Within DFT (r2SCAN), Ga at the fcc Al Σ7 (321)[-111] symmetric tilt GB (areal solute density 1/1.19 nm⁻²) (remark: this method missed its lab check) is found to have a segregation energy at the preferred site with respect to the substitutional position in bulk Al (negative = exothermic) of -0.29 eV.